Simulation summary

| compound | system | theory | remark | result |
|---|---|---|---|---|
| amorphous In-Ga-Zn oxide (In:Ga:Zn = 1:3:6) | Ga atom (neighbours O at 1.81, 1.85, 1.90 and 1.92 Å; nearest metal In at 2.91 Å; 2.73 Å from the defect) at interstitial H (charge 0; as H on metal; nearest metals Zn at 1.8 Å, Zn at 2.4 Å, Ga at 2.7 Å, Ga at 2.8 Å and In at 3.3 Å) | LAK on r2SCAN geometries | a learned potential made the glass; the structure isn't a minimum in HSE06; this form is never the stable one in HSE06 | integrated s spin density within the atom's PAW sphere -0.002 electrons; n_p↑ − n_p↓ within the atomic PAW sphere -0.003 electrons; on-site d spin population (PAW sphere) -0.001 electrons |
| low-density amorphous InGaZnO₄ (5.24 g/cm³) | O atom (neighbours Ga at 1.95 Å (which has 5 O), In at 2.17 Å (6 O), In at 2.19 Å (5 O), In at 2.20 Å (4 O); 3.11 Å from the defect) at an O vacancy holding one H (charge 0; as H on metal; the missing O was bonded to 1 In, 1 Ga and 1 Zn; nearest metals Zn at 2.1 Å, Ga at 2.2 Å, In at 2.3 Å, Zn at 2.8 Å and In at 3.0 Å) | r2SCAN | a learned potential made the glass; this form is never the stable one in HSE06 | integrated s spin density within the atom's PAW sphere 0.008 electrons; n_p↑ − n_p↓ within the atomic PAW sphere 0.051 electrons |
| amorphous In-Ga mixed oxide with a molar In-to-Ga ratio of 1:1 | In atom (neighbours O at 2.07, 2.13, 2.14, 2.31, 2.40 and 2.44 Å; nearest metal In at 3.11 Å; 4.79 Å from the defect) at an O vacancy (charge +1; the missing O was bonded to 3 In; nearest metals In at 2.0 Å, In at 2.0 Å, In at 2.4 Å, Ga at 3.2 Å and In at 3.5 Å) | r2SCAN | a learned potential made the glass; this form is never the stable one in HSE06 | integrated s spin density within the atom's PAW sphere 0.004 electrons; n_p↑ − n_p↓ within the atomic PAW sphere 0.003 electrons; on-site d spin population (PAW sphere) 0.001 electrons |
| amorphous phase of In-Ga-Zn-O with 1:1:2 cation stoichiometry | In atom (neighbours O at 2.05, 2.13, 2.13, 2.14 and 2.21 Å; nearest metal In at 3.04 Å; 5.75 Å from the defect) at an O vacancy holding two H (charge +1; as H2; the missing O was bonded to 2 In and 2 Zn; nearest metals In at 2.1 Å, Zn at 2.3 Å, In at 2.6 Å, Zn at 3.0 Å and Ga at 3.4 Å) | LAK on r2SCAN geometries | a learned potential made the glass; it may ionize in a larger cell; this form is never the stable one in HSE06 | integrated s spin density within the atom's PAW sphere 0.003 electrons; n_p↑ − n_p↓ within the atomic PAW sphere 0.001 electrons; on-site d spin population (PAW sphere) 0.001 electrons |
| amorphous Ga2O3 | Ga atom (neighbours O at 1.84, 1.89, 1.91, 1.91 and 2.30 Å; nearest metal Ga at 2.79 Å; 4.67 Å from the defect) at an O vacancy holding one H (charge 0; as H on metal; the missing O was bonded to 3 Ga; nearest metals Ga at 1.7 Å, Ga at 2.0 Å, Ga at 2.2 Å, Ga at 3.0 Å and Ga at 3.4 Å) | HSE06 on r2SCAN geometries | a learned potential made the glass; this form is never the stable one in HSE06 | integrated s spin density within the atom's PAW sphere 0.004 electrons; n_p↑ − n_p↓ within the atomic PAW sphere 0.004 electrons; on-site d spin population (PAW sphere) 0.001 electrons |
| amorphous In-Zn oxide (In:Zn = 1:1) | O atom (neighbours Zn at 1.97 Å (which has 4 O), In at 2.05 Å (5 O), In at 2.11 Å (6 O); 2.39 Å from the defect) at interstitial H (charge 0; as H on metal; nearest metals Zn at 1.8 Å, Zn at 1.8 Å, In at 2.9 Å, In at 3.0 Å and Zn at 3.2 Å) | r2SCAN | a learned potential made the glass; the structure isn't a minimum in HSE06; this form is never the stable one in HSE06 | integrated s spin density within the atom's PAW sphere 0.004 electrons; n_p↑ − n_p↓ within the atomic PAW sphere 0.125 electrons |
| amorphous In-Ga oxide (In:Ga = 1:2) | In atom (neighbours O at 2.03, 2.06, 2.10 and 2.16 Å; nearest metal Ga at 3.19 Å; 4.99 Å from the defect) at an O vacancy (charge +1; the missing O was bonded to 1 In and 2 Ga; nearest metals In at 1.9 Å, Ga at 1.9 Å, Ga at 2.3 Å, Ga at 3.1 Å and Ga at 3.7 Å) | r2SCAN | a learned potential made the glass; this form is never the stable one in HSE06 | integrated s spin density within the atom's PAW sphere 0.004 electrons; n_p↑ − n_p↓ within the atomic PAW sphere 0.003 electrons; on-site d spin population (PAW sphere) 0.001 electrons |
| amorphous In-Zn mixed oxide with a molar In-to-Zn ratio of 1:5 | O atom (neighbours Zn at 1.95 Å (which has 4 O), Zn at 1.98 Å (4 O), Zn at 2.02 Å (4 O), Zn at 2.03 Å (4 O); 2.31 Å from the defect) at interstitial H (charge 0; as H on metal; nearest metals Zn at 1.7 Å, Zn at 1.7 Å, Zn at 2.4 Å, Zn at 2.7 Å and Zn at 2.8 Å) | LAK on r2SCAN geometries | a learned potential made the glass; this form is never the stable one in HSE06 | integrated s spin density within the atom's PAW sphere 0.006 electrons; n_p↑ − n_p↓ within the atomic PAW sphere 0.149 electrons |